First-principles data

| compound | system | method | avg. bond length (stretching bonds) [Å] | bond-projected interatomic force constant in Cartesian coordinates [eV/Å²] | band composition (share of the assigned motion) [%] |
|---|---|---|---|---|---|
| α-cristobalite SiO₂(101) with a single-silanol density of 4.9 nm⁻² | band of the Si-O stretch of OH bonded to Si (mixed with the bend of OH bonded to Si; motion of the slab's own bonds; 5 modes per cell) at the reacting site before the step O-H* + BCl3 → O-BCl2* + HCl, 1.6 nm² surface cell | r2SCAN+rVV10 | 1.630 | 26.4 | 51 |